At the r2SCAN+U level, BiCr2IrO8 (bismuth chromium iridium oxide) (Cmmm) shows an atomic volume of 11 Å^3/atom.
At the r2SCAN meta-GGA level, ScRuSb (scandium ruthenium antimonide) (Pnma) shows an atomic volume of 19 Å^3/atom.